Computed values

Crystal; Symmetry; Case; Theory; Remark; Result
MgHfN2; I4_1/amd; Sb_Hf defect; a hydrogen-like model (on r2SCAN's band mass); a hydrogen-like estimate; "donor ionization energy 0.00 eV; depth ΔE of the deepest defect level from the closer of Ec and Ev 0.00 eV"
CuIn31Sn16Se16; P2; -; HSE06; -; calculated band gap 0.35 eV
ErGaF6; Fm-3m; -; HSE06; 4f levels left out; "calculated smallest valence-to-conduction band separation at the same k-point 9.02 eV; calculated band gap with SOC 9.01 eV"
YSc15Ge16O56; R-3m; -; r2SCAN; -; E_f -2.78 eV/atom